DFT results

1. reaction Mo(C6H6)2* + O* → Mo(cyclo[CCHCHCHCHCH])(C6H6)* + OH* on Mo(111): harmonic transition-state theory on RPBE//rev-vdW-DF2 (remark: an adsorbate's ring lies on the surface, and has nearly left its metal) log10 of the backward rate constant in s⁻¹ (300 °C, per site at unit coverages) -16.5